r²SCAN on r²SCAN+rVV10 geometries run on borosilicate glass (Si30B8O72 model, Si:B = 15:4), one Ar atom, in the ring of 8 Si and 8 O forming one cell's limiting constriction, whose centre lies 2.04 Å from the nearest atom of the undistorted network, shortest contact 2.73 Å for Ar···O (remark: not checked against measurements; the glass is a bond-switching model) finished: activation energy for permeation, from the gas phase to the top of the easiest path through the glass = 1.11 eV, energy barrier for diffusion along the easiest path through the glass (highest point minus lowest-energy site) = 1.19 eV
rev-vdW-DF2//r²SCAN+rVV10 run on pristine Ru(0001), reaction [C2H3O2]* + Ru(dmpd)2 → dmpd* + [C2H3O2]Ru(dmpd)* (Ru(dmpd)2 = bis(2,4-dimethylpentadienyl)ruthenium) at a full inhibitor layer of acetic acid (bound by AcOH → C2H3O2* + ½ H2; 7.6 per nm²), less one molecule per cell,, 1.57 nm² of surface per supercell (remark: not checked against measurements; from a constrained structure, not a true saddle) finished: transition-state energy relative to the separated reactants = 5.25 eV, activation energy E_a referenced to the adsorbed state = 5.74 eV
harmonic transition-state theory on RPBE//rev-vdW-DF2 run on surface dissociation step SiH2F2* + * → SiH2F* + F* on Co/Si-terminated CoSi(100) (remark: it probably has a faster way to split) finished: log10 of the forward rate constant in s⁻¹ at 200 °C = 5.6, log10 of the forward rate constant in s⁻¹ at 300 °C = 6.7, log10 of the forward rate constant in s⁻¹ at 400 °C = 7.5, log10(k_rev/s⁻¹) at 300 °C, per site at unit coverages = 8.9, log₁₀ of the surface reaction probability per collision from the gas phase at 300 °C = -4.1
rev-vdW-DF2 run on reaction C2H2* → 2 CH* on Ni/Si-terminated NiSi(010) (axes b < a < c) (remark: not checked against measurements) finished: reaction energy at infinite separation of the adsorbed species = 0.01 eV
r²SCAN on r²SCAN+rVV10 geometries run on bare Mo(110) surface, reacted SiH4 (split into SiH (on Mo) and 3 × H (on Mo)), surface coverage 0.89 nm⁻² (remark: other products may be lower) finished: work function after adsorption = 4.55 eV
ωB97M-V//ωB97X-D3(BJ) run on gaseous Co(tmeda)(SiH3)Cl, tmeda: tetramethylethylenediamine finished: multiplicity of the electronic ground state = 4
ωB97M-V/C-PCM//B3LYP-D4 run on P-O cleavage in PO(OH)2-OPO(OH)2 (cluster model of PSG, etchant: OH⁻, solvent: water), with 3 extra water molecules treated explicitly, 1 mol L⁻¹ etchant, via a dissociative pathway (remark: this method missed its lab check) finished: Gibbs free energy barrier at 25 °C (largest rise from the reactants or any preceding minimum) = 103.6 kJ mol⁻¹, base-10 logarithm of the per-bond Eyring rate in s⁻¹ at 25 °C and an etchant concentration of 1 mol L⁻¹ = -5.4
HSE06 ΔSCF on r²SCAN geometries run on 4H-carborundum, Hf_Si defect, 4H polytype, charge 0, on the Si site with 4 C at 1.88 to 1.89 Å, atom: Si with 4 C at 1.88 to 1.92 Å, 4.9 Å from the defect (remark: such values missed their lab check; the frozen core may make Si's shifts 10 to 20% too large) finished: Si 2p core-level shift relative to the same site in the perfect crystal = 0.14 eV, Si 2p core-level binding energy shift relative to the average over Si sites in the perfect crystal = 0.12 eV
optB86b-vdW run on parallel-stacked bilayer GaS in the AbbA BccB configuration, stacking listed bottom to top, anions in uppercase (remark: not checked against measurements) finished: ΔV (top vacuum − bottom vacuum) = -16.2 mV, ω_shear (rigid layers) = 16.5 1/cm, wavenumber of the rigid-layer breathing mode = 30.8 1/cm, average electrostatic potential at the top-layer atoms relative to the bottom-layer atoms = -15.9 mV
RPA+rSE@PBEsol//r²SCAN+rVV10 run on SiMe3(OMe) adsorbed on bare Si(100), with buckled dimers (p(2×2)), molecular adsorbate, areal density 0.85 nm⁻² (remark: not checked against measurements; at best metastable, as a reacted form is lower in r2SCAN+rVV10) finished: adsorption energy (negative if bound) = -1.30 eV
rev-vdW-DF2 run on R-stacked bilayer H-MoTe2 along the AbA BcB → AbA CaC sliding path, under 1 GPa of vertical compressive stress, atomic planes lettered upward, capitals mark anions (remark: not checked against measurements; sensitive to the choice of valence shells) finished: shear domain wall energy (Frenkel-Kontorova model) = 1.094 eV/nm, tensile domain wall energy (Frenkel-Kontorova model) = 1.753 eV/nm, tensile domain-wall width w from the Frenkel-Kontorova (FK) model = 4.36 nm
DFT-HSE06 run on defect complex of an oxygen vacancy and an added sulfur atom near the a-Al2O3/a-In3GaZn2O8 heterointerface, 0.4 Å into the a-Al2O3 from interface 1 (remark: one site in one model) finished: net spin polarization N↑ − N↓ in charge state 0 = 0.00 μB, closest-neighbor bond length of the S atom, to Al, charge state 0 = 2.331 Å, partial charge of the sulfur atom from intrinsic atomic orbitals, charge state 0 = -0.42 e